Calculated properties

crystal	case	theory	remark	result
hexagonal gallium nitride	Li$_{\mathrm{Ga}}$–O$_{\mathrm{N}}$ pair, charge +1, spin 1, about C1 symmetry, nucleus: N with 3 Ga at 1.95 Å and 1 Li at 2.31 Å, with the most spin, mean of 2 alike	r²SCAN on HSE06 geometries	in a test radical the isotropic part was over 25% off the all-electron value	isotropic ¹⁴N hyperfine coupling a 21.2 MHz; axial ¹⁴N hyperfine coupling b (A∥ = a + 2b) 14.8 MHz
wurtzite aluminum nitride	Si$_{\mathrm{Al}}$–V$_{\mathrm{N}}$ pair, charge +1, spin 1/2, about Cs symmetry, nucleus: N with 4 Al at 1.88 to 1.90 Å, 4.88 Å from the atom with the most spin, mean of 2 alike	HSE06	-	isotropic ¹⁴N hyperfine coupling a 13.7 MHz; axial ¹⁴N hyperfine coupling b (A∥ = a + 2b) 1.92 MHz; quadrupole coupling eQVzz/h of ¹⁴N 0.12 MHz; field-gradient asymmetry η 0.66; net spin on the atom (in its Voronoi cell) 0.042 electrons; net s spin on the atom (in its PAW sphere) 0.005 electrons
beta-silicon nitride	C$_{\mathrm{Si}}$–Ti$_{\mathrm{Si}}$ pair, charge -1, spin 1/2, about Cs symmetry, nucleus: N with 1 C at 1.34 Å, 1 Si at 1.71 Å and 1 Ti at 1.99 Å, 1.99 Å from the atom with the most spin	DD-PBE0 on HSE06 geometries	-	isotropic ¹⁴N hyperfine coupling a -2.53 MHz; axial ¹⁴N hyperfine coupling b (A∥ = a + 2b) -0.53 MHz; net spin on the atom (in its Voronoi cell) 0.019 electrons
hexagonal boron nitride	Si$_{\mathrm{B}}$–Si$_{\mathrm{B}}$ pair, at the measured lattice, charge +1, spin 1/2, about C1 symmetry, nucleus: N with 3 B at 1.45 Å, 3.07 Å from the atom with the most spin	r²SCAN on HSE06 geometries	in a test radical the isotropic part was over 25% off the all-electron value	isotropic ¹⁴N hyperfine coupling a 15.0 MHz; axial ¹⁴N hyperfine coupling b (A∥ = a + 2b) 3.27 MHz